Simulation summary

According to LDA on r2SCAN+rVV10 geometries, a free-standing (10-10) film of 8 cation layers cut from hexagonal (P-3m1) La₂O₃ (indexed with a = 3.9 Å, b = 3.9 Å, c = 6.1 Å, no adsorbates) (remark: not checked against measurements) has a surface energy (mean of both faces) of 1.60 J/m2, an energy with respect to the hexagonal (P-3m1) bulk polymorph of 297.3 meV per cation and an absolute vacuum-level difference between the two surfaces of 0.04 eV.
According to r2SCAN+rVV10, a free-standing (100)-cut slab of CaF₂-type CeO₂ (Fm-3m) containing 6 cation planes (1 O removed per 29 Å² of each surface, with 2 Cl added in place of each) (remark: not checked against measurements) has a surface energy (mean of both faces, relative to the crystal and free HCl and H2O at 0 K) of 0.69 J/m2, an energy relative to the bulk cubic (fluorite, Fm-3m) phase and free HCl and H2O at 0 K of 210.7 meV per cation, an energy of the exchange reaction between the bare film and HCl, evolving H₂O, per O replaced by 2 Cl (negative if exothermic) of -2.263 eV, an absolute vacuum-level difference between the two surfaces of 0.00 eV and an IE shift vs. bare film (from bulk Ev, avg. of both faces) of 1.46 eV.